Computed values

2×2 adatom structure of clean Si(111), reaction Si2H6(g) → Si2H5* + H* (dissociative adsorption; Si2H5 goes to the Si rest atom and H to the Si adatom) at an adatom and the nearest rest atom (bare Si and bare Si), A = 1.54 nm² per surface cell by r²SCAN+rVV10 -> transition-state interatomic distance of the Si–Si bond made in the reaction 2.71 Å, transition-state interatomic distance of the H–Si bond made in the reaction 1.84 Å, TS bond length of the Si–H bond that is cleaved 1.69 Å, lower bound on the imaginary mode frequency at the first-order saddle point 330 cm-1